First-principles data

Within GGA-PBEsol, the hafnium tin oxide Hf$_2$SnO$_6$ [P-3m1] is found to have a min. optical phonon freq. at Γ (imag. as negative) of 88.05 1/cm.